CuAl₅Te₄S₄ (P1, No. 1) by r²SCAN+rVV10 => enthalpy of formation -0.8 eV per atom
NdErNi (Cmcm, No. 63) by r2SCAN => enthalpy of formation -0.3 eV per atom